DFT results

Calculations on Pd3Pt4Sb (I4/mmm) with r2SCAN yield a R(450 nm) of 61 %, a R(550 nm) of 63 %, a R(633 nm) of 67 % and a R(650 nm) of 67 %.